{"formula": "rock salt Al0.75Sc0.25N with Ca on 6.25% of the cation sites and compensating vacancies on 2.08% of the N sites", "case": "stress-free, one quasi-random Al33Sc12Ca3N47 cell", "xc": "r2SCAN meta-GGA", "remark": "not checked against measurements", "unit-cell dimension a [angstrom]": 4.237}
{"formula": "F⁻-assisted aqueous reaction Si(NH₂)₂(OH)-NHSiH₃ + H2O (Si–N cleavage, silicon nitride cluster model)", "case": "associative pathway, 3 additional explicit waters, etchant concentration 1 mol/L", "xc": "ωB97M-V/C-PCM//B3LYP-D4", "remark": "this method missed its lab check", "ΔGRC relative to isolated reactants (T = 25 °C) [kJ/mol]": 20.4, "relative Gibbs energy of TS1 (Si-O formation, 25 °C, separated reactants taken as zero) [kJ/mol]": 80.3, "Gibbs free energy of the first intermediate (adduct) relative to the separated reactants at 25 °C [kJ/mol]": 64.9, "G(TS2, 2 H transfers) − G(separated reactants) at 25 °C [kJ/mol]": 64.8, "Gibbs free energy of the second intermediate (adduct) relative to the separated reactants at 25 °C [kJ/mol]": 10.0, "ΔG(separated reactants → adduct IM3) at 25 °C [kJ/mol]": 62.3}